r²SCAN+D3(BJ) gives C20H8S2 (P21/c) a d_max from H to its first coordination shell of 1.084 Å.

r²SCAN+D3(BJ) predicts that monoclinic C₈H₁₀P₂ (P2₁/c) (under 2 GPa) has a d_max from H to its first coordination shell of 1.101 Å and a (V − V_0)/V_0 of -14.95 %.

HSE06+D3 gives C6H10O6 (C2) (at 4 GPa) a d_max from H to its first coordination shell of 1.097 Å and a (V − V_0)/V_0 of -13.55 %.

HSE06+D3 gives monoclinic C₇H₄Cl₂O (P2₁) ((001) plane strained biaxially by +1.5%) a d_max from H to its first coordination shell of 1.105 Å and an out-of-plane strain normal to (001) of -1.364 %.

r²SCAN+D3(BJ) gives triclinic C₁₈H₁₄O₂S₂ (P1̄) (under 4 GPa) a d_max from H to its first coordination shell of 1.105 Å and a (V − V_0)/V_0 of -15.98 %.

r²SCAN+rVV10 predicts that triclinic C₁₂H₄I₄O₂S₄ (P1̄) (under 2 GPa) has a d_max from H to its first coordination shell of 1.080 Å and a (V − V_0)/V_0 of -9.261 %.

r²SCAN+D3(BJ) gives monoclinic LiH₄PCO₃ (P2₁/c) (-2.4% strain applied along the [010] axis) a d_max from H to its first coordination shell of 1.090 Å and an average lateral strain of 0.768 %.

r²SCAN+D3(BJ) predicts that triclinic C₂₀H₁₀N₄S₂ (P1̄) (under 3 GPa) has a d_max from H to its first coordination shell of 1.081 Å and a (V − V_0)/V_0 of -13.19 %.

r²SCAN+D3(BJ) gives α-tetrathiafulvalene (C₆H₄S₄) (P2₁/c) ((001) plane strained biaxially by +1%) a d_max from H to its first coordination shell of 1.081 Å.

r²SCAN+D3(BJ) gives monoclinic C₂H₆Cd (P2₁/c) (under 2 GPa) a d_max from H to its first coordination shell of 1.091 Å and a (V − V_0)/V_0 of -12.21 %.

HSE06+D3 predicts that monoclinic C₁₄H₂₄Ge₂ (C2/m) (under 2 GPa) has a d_max from H to its first coordination shell of 1.089 Å and a (V − V_0)/V_0 of -12.38 %.

HSE06+D3 predicts that triclinic C₁₈H₁₂Br₄ (P1̄) has a d_max from H to its first coordination shell of 1.087 Å.